| Compound | Case | Functional | Remark | ΔE_vac (adsorbate-covered minus adsorbate-free surface) [eV] |
|---|---|---|---|---|
| clean m-HfO2(-111) | adsorbed product of the step WF6 → WF5* + F*, at a coverage of 0.76/nm² | r2SCAN on r2SCAN+rVV10 geometries | the product may have lower forms | 0.75 |
| 2×1-reconstructed Si(100) slab with both atoms of every dimer singly Cl-terminated | reacted TiI4 (split into ClI3Ti (with Cl from the slab, with no bond to the surface) and I (on Si)), at a coverage of 0.85/nm² | r2SCAN on r2SCAN+rVV10 geometries | other products may be lower | -0.15 |
| α-Al2O3 (0001) (hydroxylated, bridging OH: 15.3 nm⁻²) | adsorbed product of the step O-H* + AlH3(NEtMe2) → O-AlH2(NEtMe2)* + H2, at a coverage of 0.73/nm² | r2SCAN on r2SCAN+rVV10 geometries | the product may have lower forms | -0.01 |